Computed values

Formula  Case  Method  Remark  Result
CH2CHCH2 adsorbed on Mo(110) precovered with 10.7 O per nm²  1.12 nm² cell  rev-vdW-DF2  the layer rearranges into a higher form than its reference, and a lower one may exist; the layer has a lower arrangement that the search missed  shortest C–Mo bond length between adsorbate and surface 2.26 Å; largest C-H bond length inside the adsorbate 1.11 Å; maximum C–C bond distance in the adsorbate 1.48 Å
Mo(CO)₆/β-Mo₂N(001) adsorption system, bare surface  coverage 0.69 × 10¹⁴ cm⁻², molecular state  vdW-DF2  the surface is metastable, as it has a lower form; at best metastable, as a reacted form is lower in r2SCAN+rVV10  shortest bond from adsorbate C to surface Mo 2.15 Å